Calculated properties

Task: estimate the transition-state theory on r2SCAN+rVV10 result for an isolated Sn adatom at a close-packed step edge of Mo(110) (remark: this method missed its lab check on barriers; the slab's magnetism may be an artefact).
Answer: hop frequency per pathway along the bottom of the step at 25 °C 200000 s⁻¹, hop frequency per pathway along the bottom of the step at 100 °C 5e+06 s⁻¹, hop frequency per pathway along the bottom of the step at 250 °C 2e+08 s⁻¹ and hop frequency per pathway along the bottom of the step at 400 °C 1.5e+09 s⁻¹

Q: What does transition-state theory on RPBE with PBEsol's prefactor give for a single Ru adatom at a B step (with a triangular microfacet) of Hf(0001) (remark: the same calculation in r2SCAN+rVV10 missed its lab check on barriers; the adatom is metastable, as it's lower once it enters or rearranges the surface; only a scale, as the barrier is under 3 kT)?
A: The hop frequency per pathway along the bottom of the step at 250 °C is 1.9e+11 s⁻¹ and the hop frequency per pathway along the bottom of the step at 400 °C is 3.4e+11 s⁻¹.

Task: estimate the transition-state theory on PBEsol result for a single W adatom at an A step (with a square microfacet) of Rh(111) (remark: the same calculation in r2SCAN+rVV10 missed its lab check on barriers; the adatom is metastable, as it's lower once it enters or rearranges the surface).
Answer: hop frequency per pathway along the bottom of the step at 25 °C 0.0011 s⁻¹, hop frequency per pathway along the bottom of the step at 100 °C 1.3 s⁻¹, hop frequency per pathway along the bottom of the step at 250 °C 4700 s⁻¹ and hop frequency per pathway along the bottom of the step at 400 °C 430000 s⁻¹

Q: What does transition-state theory on RPBE with r2SCAN+rVV10's prefactor give for an isolated Ni adatom at a close-packed step edge of Au(100) (remark: the same calculation in r2SCAN+rVV10 missed its lab check on barriers)?
A: The hop frequency per pathway along the bottom of the step at 25 °C is 1500 s⁻¹, the hop frequency per pathway along the bottom of the step at 100 °C is 130000 s⁻¹, the hop frequency per pathway along the bottom of the step at 250 °C is 1.9e+07 s⁻¹ and the hop frequency per pathway along the bottom of the step at 400 °C is 3.1e+08 s⁻¹.

Task: estimate the transition-state theory on r2SCAN+rVV10 result for a single Ru adatom at a close-packed step of Ag(100) (remark: this method missed its lab check on barriers; the adatom is metastable, as it's lower once it enters or rearranges the surface).
Answer: hop frequency per pathway along the bottom of the step at 25 °C 69000 s⁻¹, hop frequency per pathway along the bottom of the step at 100 °C 2.4e+06 s⁻¹, hop frequency per pathway along the bottom of the step at 250 °C 1.4e+08 s⁻¹ and hop frequency per pathway along the bottom of the step at 400 °C 1.4e+09 s⁻¹

Q: What does transition-state theory on PBEsol give for an isolated Sn adatom at a close-packed step edge of V(110) (remark: the same calculation in r2SCAN+rVV10 missed its lab check on barriers)?
A: The hop frequency per pathway along the bottom of the step at 25 °C is 7.6e+07 s⁻¹, the hop frequency per pathway along the bottom of the step at 100 °C is 5.8e+08 s⁻¹, the hop frequency per pathway along the bottom of the step at 250 °C is 5.9e+09 s⁻¹ and the hop frequency per pathway along the bottom of the step at 400 °C is 2.1e+10 s⁻¹.

Q: What does transition-state theory on PBEsol with r2SCAN+rVV10's prefactor give for a single Bi adatom at a close-packed step of Al(100) (remark: the same calculation in r2SCAN+rVV10 missed its lab check on barriers)?
A: The hop frequency per pathway along the bottom of the step at 25 °C is 2.2e+06 s⁻¹, the hop frequency per pathway along the bottom of the step at 100 °C is 3.4e+07 s⁻¹, the hop frequency per pathway along the bottom of the step at 250 °C is 7.5e+08 s⁻¹ and the hop frequency per pathway along the bottom of the step at 400 °C is 4.1e+09 s⁻¹.

Q: What does transition-state theory on RPBE with r2SCAN+rVV10's prefactor give for an isolated Co adatom at a close-packed step edge of Pt(100) (remark: the same calculation in r2SCAN+rVV10 missed its lab check on barriers)?
A: The hop frequency per pathway along the bottom of the step at 25 °C is 12 s⁻¹, the hop frequency per pathway along the bottom of the step at 100 °C is 2700 s⁻¹, the hop frequency per pathway along the bottom of the step at 250 °C is 1.3e+06 s⁻¹ and the hop frequency per pathway along the bottom of the step at 400 °C is 4e+07 s⁻¹.

Task: estimate the transition-state theory on r2SCAN+rVV10 result for the Sn monomer at an A step (square microfacet) on Os(0001) (remark: this method missed its lab check on barriers).
Answer: hop frequency per pathway along the bottom of the step at 25 °C 75 s⁻¹, hop frequency per pathway along the bottom of the step at 100 °C 10000 s⁻¹, hop frequency per pathway along the bottom of the step at 250 °C 2.8e+06 s⁻¹ and hop frequency per pathway along the bottom of the step at 400 °C 6.2e+07 s⁻¹

Q: What does transition-state theory on RPBE with r2SCAN+rVV10's prefactor give for an isolated Cr adatom at a close-packed step edge of Ir(100) (remark: the same calculation in r2SCAN+rVV10 missed its lab check on barriers)?
A: The hop frequency per pathway along the bottom of the step at 25 °C is 150 s⁻¹, the hop frequency per pathway along the bottom of the step at 100 °C is 20000 s⁻¹, the hop frequency per pathway along the bottom of the step at 250 °C is 5.4e+06 s⁻¹ and the hop frequency per pathway along the bottom of the step at 400 °C is 1.2e+08 s⁻¹.

Task: estimate the transition-state theory on r2SCAN+rVV10 result for the Sn monomer at an A step (square microfacet) on Zn(0001) (remark: this method missed its lab check on barriers).
Answer: hop frequency per pathway along the bottom of the step at 25 °C 3.6e+07 s⁻¹, hop frequency per pathway along the bottom of the step at 100 °C 3.2e+08 s⁻¹, hop frequency per pathway along the bottom of the step at 250 °C 4e+09 s⁻¹ and hop frequency per pathway along the bottom of the step at 400 °C 1.6e+10 s⁻¹